DFT results

monoclinic gold monosulfide [P2_1/c]
functional: vdW-DF3-opt2
ΔE_f: -0.1 eV atom⁻¹

Zr2Ni2GeSb [I-42d]
functional: r²SCAN
ΔE_f: -0.8 eV atom⁻¹

tetragonal YRh2GaSn intermetallic [P4/nmm]
functional: r²SCAN
ΔE_f: -0.8 eV atom⁻¹

monoclinic silver orthoarsenate [C2/c]
functional: BEEF-vdW
remark: doubtful: it includes the strain energy of another functional's geometry
ΔE_f: -0.7 eV atom⁻¹
lab value: Ag3AsO4 (P-43n): formation enthalpy = -634.3 kJ/mol (298 K)